DFT-r2SCAN predicts that Sn3Si6C [No. 8] has a mean Sn NN distance of 2.237 Å.